{"compound": "methylated a-SiO2 representing SiOCH, with surface densities of 2.8 nm⁻² for Si-CH3 and 1.4 nm⁻² for OH", "system": "reaction O-[C3H9Si]* + HfCl4 → O-HfCl3* + [C3H9Si]Cl at a full inhibitor layer of (dimethylamino)trimethylsilane (bound by SiMe3(NMe2) + H* → SiC3H9* + C2H7N; 0.7 per nm²), A = 1.45 nm² per cell", "method": "r²SCAN+rVV10", "remark": "not checked against measurements; one patch of a glass that a learned potential made; the slab may have a lower form", "energy of the transition state with respect to the separated reactants [eV]": 0.90, "Ea from the adsorbed state [eV]": 1.35, "E(adsorbed products) − E(separated reactants) [eV]": -0.51, "reaction energy to the fully separated products, referenced to the separated reactants [eV]": 0.01}